Calculated properties

## Ni2ZrTi [Pm], m/n superlattice, m = 1, n = 1
WC results
D(E) averaged from about 0.4 eV below to about 0.4 eV above E_F: 0.885 states/eV per atom